Calculated properties

Task: estimate the WC result for CrCoAl in I4mm, No. 107.
Answer: density of states N(E) averaged over approximately E_F ± 0.2 eV 0.985 states/eV per atom and average v_F 1.591 10⁵ m/s

Task: estimate the vdW-DF-C09 result for Zr2Si in I4/mcm (+1.2% uniaxial strain along [110]).
Answer: density of states N(E) averaged over approximately E_F ± 0.2 eV 0.525 states/eV per atom

Q: What does optB88-vdW give for CoMo2Si2 in C2/m, No. 12 (same cell size and shape as CoTi2Si2)?
A: The density of states N(E) averaged over approximately E_F ± 0.2 eV is 0.887 states/eV per atom.

Q: What does WC give for Au2Al2C3 in R3m, No. 160?
A: The density of states N(E) averaged over approximately E_F ± 0.2 eV is 0.453 states/eV per atom.

Q: What does r2SCAN give for RhNiAgIr3 in Amm2?
A: The density of states N(E) averaged over approximately E_F ± 0.2 eV is 1.303 states/eV per atom.

Task: estimate the MS1 result for SrCuO2 in Cmcm.
Answer: density of states N(E) averaged over approximately E_F ± 0.2 eV 0.166 states/eV per atom

Q: What does r2SCAN give for D019 MoCo3 (ε_biax = +0.5% in the (0001) plane)?
A: The density of states N(E) averaged over approximately E_F ± 0.2 eV is 0.684 states/eV per atom, the spin polarization near the Fermi level is 20.34 % and the maximum spin magnetic moment on a single atom is 0.830 μB.

Task: estimate the r2SCAN+SOC result for CaIrO3 in P6322, No. 182 (at 2 GPa).
Answer: density of states N(E) averaged over approximately E_F ± 0.2 eV 0.344 states/eV per atom

Q: What does HISS give for Heusler FeCo2Ga?
A: The density of states N(E) averaged over approximately E_F ± 0.2 eV is 0.394 states/eV per atom, the spin polarization near the Fermi level is -46.05 % and the maximum spin magnetic moment on a single atom is 3.350 μB.

Q: What does r2SCAN give for Nb8Ru in I4/mmm, No. 139?
A: The density of states N(E) averaged over approximately E_F ± 0.2 eV is 0.961 states/eV per atom.

Q: What does PBEsol give for CTi2 in P-3m1, No. 164?
A: The density of states N(E) averaged over approximately E_F ± 0.2 eV is 0.759 states/eV per atom, the average v_F is 2.461 10⁵ m/s, the G_VRH is 65.13 GPa, the aggregate Young's modulus Y (VRH) is 169.3 GPa, the stiffness matrix element C11 is 352.3 GPa and the stiffness matrix element C12 is 60.71 GPa.

Task: estimate the HSEsol result for Pd6Mg2B in Fm-3m, No. 225.
Answer: density of states N(E) averaged over approximately E_F ± 0.2 eV 0.186 states/eV per atom

Task: estimate the HSE06 result for InBN2 in P-3m1.
Answer: density of states N(E) averaged over approximately E_F ± 0.2 eV 0.166 states/eV per atom

Q: What does r2SCAN+SOC give for La2Pd4Ga3Si in P-4m2, No. 115 (remark: doubtful)?
A: The density of states N(E) averaged over approximately E_F ± 0.2 eV is 0.524 states/eV per atom.

Q: What does PBEsol give for BaNbP2 in R-3m, No. 166?
A: The density of states N(E) averaged over approximately E_F ± 0.2 eV is 0.596 states/eV per atom and the average v_F is 3.812 10⁵ m/s.

Q: What does r2SCAN give for HfPd8 in I4/mmm, No. 139 (+3% strain along [001], no Poisson relaxation)?
A: The density of states N(E) averaged over approximately E_F ± 0.2 eV is 0.925 states/eV per atom, the elastic strain energy is 9.223 meV/atom and the longitudinal stress in uniaxial tension (+) or compression (−) is 6.034 GPa.